Simulation summary

* TiC (Fm-3m), Zn migration by the vacancy mechanism, on C's site, paired with a vacancy of C: RPBE on r²SCAN geometries (remark: not checked against measurements; activation energies built on it missed their lab check) migration barrier in all three dimensions 2.62 eV, highest transition-state energy among the impurity hops, referenced to the ground-state impurity–vacancy complex 1.52 eV
* reduced-density amorphous InGaZnO4 (ρ = 4.75 g cm⁻³), Zn atom (bonded to 3 O; to 4 O without the defect; 2.49 Å from the defect) at an O vacancy holding one H (charge +1; as H on metal; the missing O was bonded to 2 In and 1 Zn; nearest metals In at 2.1 Å, Zn at 2.5 Å, In at 2.6 Å, Zn at 2.9 Å and Zn at 3.7 Å): HSE06 on r²SCAN geometries (remark: such values missed their lab check; a learned potential made the glass) electric quadrupole interaction constant C_Q(⁶⁷Zn) 58.7 MHz